First-principles data

Bi17W3O33 in P1 by r2SCAN+U => shear modulus 26 GPa, Young's modulus 65 GPa
HfMn in Pm-3m by DFT-r2SCAN => magnetic moment 1.19 μB per atom